[PET-MAD-S 1.6+D3(BJ) (machine-learned potential)] Ag2CdSnTe4 (space group I-42m): V/N = 33.4 A^3/atom
[HISS] Sb4Se4TeS (space group P2/m, monoclinic), (001)-plane biaxial strain: -0.5%: computed Eg (direct) = 0.559 eV
[DFT-PBEsol] Zn2BeMgS4 (space group P3m1, trigonal) (remark: without LO-TO splitting): maximum zone-center phonon frequency (no LO-TO splitting) = 583 cm⁻¹
[DFT-PBEsol] SnMg3Te4 (space group P4/mmm, tetragonal): bulk elastic modulus = 49 GPa
[PET-OMat-S (machine-learned potential)] PbSn4S2Se3 (space group Imm2, orthorhombic): frequency of the highest optical mode at Γ in the computed cell = 190.7 cm⁻¹
[SevenNet-0 (machine-learned potential)] Ge7C (space group Pmm2, orthorhombic) (remark: doubtful: it relaxed to a cell whose proportions differ from the given one's by over 8%): Hill shear modulus = 19.87 GPa, aggregate Young's modulus Y (VRH) = 53.37 GPa, Poisson's ratio (Hill) = 0.343, HV (empirical estimate) = 3.000 GPa, speed of sound (longitudinal, polycrystalline) = 3.900 km/s, speed of sound (shear waves, polycrystal) = 1.906 km/s
[DFT-PBEsol] Al5N2P2As (space group Imm2, orthorhombic): speed of sound (shear waves, polycrystal) = 4.357 km/s, Debye temperature (elastic) = 573.4 K
[SG4] ZnBeS2 (space group I-42d, tetragonal): bulk elastic modulus = 88 GPa
[DFT-PBEsol] Ni2AuSi (space group I4/mcm, tetragonal): ab-plane electron-phonon resistivity at 300 K = 23.05 μΩ·cm, phonon-limited resistivity along the c axis at 300 K = 14.97 μΩ·cm, electron-phonon coupling strength λ = 0.317, 300 K electron mean free path = 5.875 nm
[PET-OMat-S (machine-learned potential)] Ga5N3As2 (space group R3m): V/N = 16.0 A^3/atom
[DFT (LDA)] In4GaP2Sb3 (space group R3m): E_form = -0.12 eV per atom
[DFT-r2SCAN] Rh2Fe2Ba2SbAs3 (space group C2, monoclinic): E_form = -0.61 eV per atom